With rev-vdW-DF2, we obtain for AsI3 [R-3] (pressure: 0.5 GPa) a directionally averaged hole effective mass (harmonic mean) of 0.856 m0.

With LDA, we obtain for Sn7GeO8 [Cm] (remark: doubtful: it relaxed to a cell whose proportions differ from the given one's by over 8%) a directionally averaged hole effective mass (harmonic mean) of 0.914 m0.

With PBEsol, we obtain for NaBiSSe [I41md] ((110)-plane biaxial strain: -1.5%, cell clamped out of plane) a directionally averaged hole effective mass (harmonic mean) of 0.119 m0, an E_strain of 4.008 meV/atom and an average in-plane stress (tensile positive) of -1.620 GPa.

With r2SCAN, we obtain for 15R-SiC [R3m] a directionally averaged hole effective mass (harmonic mean) of 0.593 m0. In experiments on SiC (phase not stated), the hole mass is 1 m_e (mean value).

Calculations on CeOSe [F-43m] with PBE yield a directionally averaged hole effective mass (harmonic mean) of 1.246 m0.

Calculations on BaAg2S2 [P-3m1] with PBEsol yield a directionally averaged hole effective mass (harmonic mean) of 0.339 m0.

Calculations on SnCdO2 [P4mm] (at the lattice parameters of SnZnO2) with PBE+D3(BJ) yield a directionally averaged hole effective mass (harmonic mean) of 0.684 m0.

Calculations on Zn4STe2Se [Pmm2] with r2SCAN yield a directionally averaged hole effective mass (harmonic mean) of 0.265 m0.

With PBEsol, we obtain for Sr2HfSnO6 [I4/m] (remark: doubtful) a directionally averaged hole effective mass (harmonic mean) of 2.157 m0.

With PBEsol, we obtain for BaSrTi2O6 [I4mm] ((001)-plane biaxial strain: -2.4%) (remark: doubtful) a directionally averaged hole effective mass (harmonic mean) of 1.209 m0.

With r2SCAN, we obtain for PbZrO3 [Amm2] (-1% axial strain in the [010] direction) a directionally averaged hole effective mass (harmonic mean) of 0.615 m0, an E_strain of 0.929 meV/atom and a uniaxial stress σ (positive in tension) of -1.887 GPa.

Calculations on SnGeC2 [Cm] ((001)-plane biaxial strain: +1%) with rev-vdW-DF2 yield a directionally averaged hole effective mass (harmonic mean) of 0.389 m0.

With PBEsol, we obtain for ScAlN2 [Pna21] (-2.25% biaxial strain in the (100) plane) (remark: doubtful) a directionally averaged hole effective mass (harmonic mean) of 0.654 m0.

With PBE, we obtain for Ca3AsPO8 [R3m] (+1% axial strain in the [11-20] direction) (remark: doubtful) a directionally averaged hole effective mass (harmonic mean) of 2.658 m0.

Calculations on SnPI [Cm] with r2SCAN yield a directionally averaged hole effective mass (harmonic mean) of 0.639 m0.

With GLLB-SC, we obtain for Cd2ZnS2Se [P3m1] ((0001)-plane biaxial strain: +2.25%, cell clamped out of plane) a directionally averaged hole effective mass (harmonic mean) of 0.429 m0.